DFT results

Crystal  Symmetry  System  Theory  Remark  Result
substrate-free Hf0.5Zr0.5O2 film 4 cation layers thick, cut parallel to the (001) plane of the antipolar Pbca crystal  -  indexed on a 10.0 × 5.2 × 5.1 Å cell, Hf and Zr in alternate planes, bare  LDA on r²SCAN+rVV10 geometries  not checked against measurements  γ_surf (mean of both faces) 2.00 J/m²; relative energy with the bulk monoclinic (P21/c) phase set to zero 844.8 meV per cation; energy of the uncleaved crystal above the bulk monoclinic phase (space group P21/c) 27.2 meV per cation; absolute value of the vacuum-level discontinuity across the film 0.00 eV
clean Ga-adatom GaN(0001)-(2×2) surface  -  reaction H2(g) → H* + H* (dissociative adsorption; H goes to the Ga adatom and H to the Ga rest atom) at an adatom and the nearest rest atom (bare Ga and bare Ga), 1.05 nm² cell  r²SCAN+rVV10  -  TS bond distance H-Ga, shorter of the two bonds formed in the reaction 1.71 Å; TS bond distance H-Ga, longer of the two bonds formed in the reaction 2.01 Å; TS bond length of the H–H bond that is cleaved 1.04 Å; lower bound on ν_imag at the transition state 656 cm⁻¹
beta-Si3N4 (0001) (clean surface)  -  S atom (bonded to 2 H, and to Si of the surface) of intact adsorbed H2S, coverage 0.67 per nm²  PBEsol ΔSCF on r²SCAN+rVV10 geometries  its lab check passed, but had no case like this; the surface is metastable, as it has a lower form; at best metastable, as a reacted form is lower  S 2p3/2 XPS binding energy referred to the vacuum level of the surface before adsorption and calibrated to a single measured peak 170.80 eV
α-AlF3(01-12) decorated with a single added AlF3 unit  -  reaction Al(C2H5)2* + F* + Zn(C2H5)2(g) → Al(C2H5)3* + ZnF(C2H5)(g) at the added Al atom (originally bonded to 5 F), 1.92 nm² cell  RPBE//r²SCAN+rVV10  not checked against measurements; a state may be metastable  ligand uptake energy (negative = exothermic) 1.78 eV
monoclinic ZrO2  P21/c  Os on Zr's site, in its lowest form at each charge  r2SCAN  the supercell may bias an open shell's anisotropy; not checked against measurements  lowest principal elastic dipole moment at charge -1 and E_F = E_v (positive sign: defect expands the lattice) -5.9 eV; P_2 (principal elastic dipole components ordered P_1 ≤ P_2 ≤ P_3, positive = expansive), q = -1, E_F = E_VBM 0.4 eV; highest principal component of the elastic dipole tensor, P_max (charge state -1, Fermi level at the valence band maximum, positive for expansion of the host) 4.0 eV
single Sb adatom on Si(111), with one CH3 on each top Si atom  -  unreacted with the surface  PBEsol  the same calculation in r2SCAN+rVV10 missed its lab check  E_bind vs. free atom (> 0 if bound) 0.05 eV
gas-phase formation of SiH(CH3)2(OCH3) and CH4 from SiH(CH3)3 and CH3OH by protonolysis  -  -  transition-state theory with Eckart tunneling on ωB97M-V//ωB97X-D3(BJ)  this method missed its lab check on rates  log₁₀[k_∞(100 °C)/(cm³ molec⁻¹ s⁻¹)] -38.1; log₁₀[k_∞(200 °C)/(cm³ molec⁻¹ s⁻¹)] -33.1; log₁₀[k_∞(300 °C)/(cm³ molec⁻¹ s⁻¹)] -29.8; log₁₀[k_∞(400 °C)/(cm³ molec⁻¹ s⁻¹)] -27.4
Si DB with N_2O backbonding near the Si4O5N2/Si(001) interface  -  4.1 Å into the amorphous Si4O5N2 from interface 1, total charge 0, reaction: Si-H + H′2 → Si-H′ + HH′  HISS  one path at one site in one model; not checked against measurements  initial-state energy relative to the isolated neutral passivated site and gas-phase H2 0.10 eV; ΔE_TS relative to a lone neutral passivated DB and H2 gas 2.15 eV; final-state energy E_FS measured from the neutral passivated site and gas-phase H2 at infinite separation -1.01 eV
interstitial O at the Σ27 35.4° asymmetric GB (1 -4 1)/(-11 -4 5) in fcc Rh  -  site ranked 1 of 146 from the most stable by a learned potential, 1.09 solute atoms per nm²  r²SCAN + Landauer transport  this method missed its lab check on pure metals' clean boundaries  solute contribution to the specific grain boundary resistance -0.006 fΩ m²; area-specific resistance 0.440 fΩ m²; average probability that an electron coming from the (1 -4 1) grain is reflected 51.0 %; average probability that an electron coming from the (-11 -4 5) grain is reflected 50.7 %; area-normalised Landauer conductance, G/A 1.157 ×10¹⁵ S/m²
gas-phase reaction Al(CH3CH(CH3)O)(N(CH3)2)2 → AlH(CH3CH(CH3)O)(N(CH3)2) + CH3NCH2  -  -  transition-state theory on CCSD(T)//PBE0-D3(BJ) with Lindemann falloff  the same calculation in ωB97M-V missed its lab check on main-group rates  log₁₀ of the unimolecular rate constant k_uni (s⁻¹) at 300 °C in 100 Pa of N2 -3.3
4H-CSi  P63mc  O at an interstitial site paired with a B-for-Si substitution (O_{i}–B_{Si}), 4H polytype, charge -1, on the Si site with 4 C at 1.89 to 1.90 Å  r2SCAN  such values missed their lab check  defect-induced change in the 1s binding energy of one carbon atom 1.8 Å from the center of the defect (initial-state model, relative to the perfect crystal) -1.09 eV; defect-induced change in the 1s binding energy of one carbon atom 2.0 Å from the center of the defect (initial-state model, relative to the perfect crystal) 0.38 eV; initial-state chemical shift of the C 1s binding energy with respect to the defect-free host, averaged over 2 atoms located 2.1 Å from the center of the defect -0.63 eV; defect-induced change in the 2p binding energy of one silicon atom 2.5 Å from the center of the defect (initial-state model, relative to the perfect crystal) -0.19 eV; initial-state chemical shift of the Si 2p binding energy with respect to the defect-free host, averaged over 2 atoms located 2.9 Å from the center of the defect -0.54 eV; silicon 2p initial-state chemical shift in binding energy, referenced to the perfect lattice and averaged over the 2 atoms in the lower-valued of 2 distinct sets lying 3.1 Å from the centre of the defect -0.71 eV
amorphous indium gallium zinc oxide (In:Ga:Zn = 4:1:1 in atomic ratio) with interstitial oxygen  -  mean over 3 sites with 3 In around the defect's anion, Fermi level at the conduction band minimum, against ½O2  HSE06  a learned potential made the glass; not checked against measurements, and a related check on crystals missed  charged-state formation energy (q = -2) -0.80 eV
pseudomorphic V on Pd(111)  -  -  rev-vdW-DF2  the same calculation in r2SCAN+rVV10 missed its lab check on wetting; the program warned about an electronic state  per-atom atomization energy of the first adsorbed monolayer, to free atoms and the bare substrate 5.23 eV
adsorbed atomic Si on the Si/Ti-terminated surface of (001)-oriented C49 TiSi2  -  ideal cut  r²SCAN + transition-state theory with r²SCAN vibrations  this method missed its lab check on pure metals' adatoms; this ideal face wouldn't be stable in equilibrium  lg D_defect (D in cm²/s, 300 °C, along [100]) -6.3
the reaction H2* → 2 H* on Ru(0001) precovered with 5.9 C2H5 per nm²  -  1.02 nm² cell  RPBE//rev-vdW-DF2  getting through the layer probably has a higher barrier; no saddle, as the path falls straight to the products  E_max(proposed path) − E(separately adsorbed products) 1.12 eV; maximum energy along the proposed reaction path, relative to the gas-phase reactant 0.19 eV
a-Ga-Zn-O (cation ratio Ga:Zn = 1:5)  -  O atom (bonded to 1 Ga and 3 Zn; 3.89 Å from the defect) at interstitial H (charge -1; as a hydroxyl; nearest metals Zn at 2.2 Å, Ga at 2.3 Å, Zn at 2.5 Å, Zn at 2.6 Å and Zn at 2.7 Å)  r2SCAN  such values missed their lab check; a learned potential made the glass; metals trap two of the electrons, and in HSE06 such forms are almost never as stable as charge +1; includes a lasting rearrangement of the glass  ¹⁷O NMR quadrupolar coupling parameter C_Q 3.77 MHz; EFG asymmetry parameter η 0.78
electron ionization of gaseous SiH3OO with neutral loss of O2 to leave SiH3⁺ and 2 free electrons  -  parent molecule: silylperoxyl radical  CCSD(T)//ωB97X-D3(BJ)  not checked against measurements  0 K thermochemical threshold energy 10.19 eV
hexagonal Si2V  P6222  freestanding [2-1-10]-oriented nanowire, 0.79 nm in diameter,, 18 atoms per repeat, as V6Si12  r2SCAN  this method missed its lab check on elements' work functions; partly reconstructed from the ideal cut; magnetic here, unlike the bulk, perhaps spuriously  WF 4.66 eV
asymmetric 48.9° grain boundary (1 -4 0)/(-10 -2 7) (Σ51) in fluorite AuAl2  -  -  r2SCAN  not checked against measurements  grain boundary energy 1.1 J/m²
monoclinic HfO2  P21/c  vanadium-for-Hf substitution, charge +1  PBEsol  -  V–O distance (4th nearest O atom) 2.02 Å; bond-stretching force constant k between V and its 4th closest O atom 0.1 eV/Å²; V–O distance (5th nearest O atom) 2.07 Å; bond-stretching force constant k between V and its 5th closest O atom -0.2 eV/Å²; V–O distance (6th nearest O atom) 2.24 Å; bond-stretching force constant k between V and its 6th closest O atom -2.3 eV/Å²
zinc-blende SiGe  F-43m  interstitial Si, an ordered alloy, net spin 1 μB at charge +1 and 0 μB at charge 0  r2SCAN  one charge is never the lowest (negative U); one charge would lose its carrier to a band  ΔQ in the one-dimensional configuration coordinate diagram (+1/0) 5.48 amu^½ Å; maximum atomic displacement between charge states +1 and 0 0.71 Å
single Cu adatom on Ta(110) with Pd in a quarter of its top layer  -  -  RPBE  not checked against measurements; the added element's arrangement is assumed  minimum activation energy for surface diffusion by hopping 0.424 eV
tetragonal Si2W  I4/mmm  off-center O_W  r2SCAN  -  relaxation volume in a 225-site supercell 1.3 Å3; shortest defect–Si distance 1.68 Å; Δr(O), displacement of the defect atom from the site centre 1.26 Å; QTAIM charge of the O defect atom -1.75 e
alpha-quartz SiO2  P3221  Au on Si's site, charge -1, atom: Au with 4 O at 1.94 to 1.96 Å, part of the defect  HSE06 ΔSCF on r²SCAN geometries  such values missed their lab check, which had only other elements; the frozen core may make Au's shifts too large  ΔE_B(Au 4f) relative to Au_Si (q = -3) 5.84 eV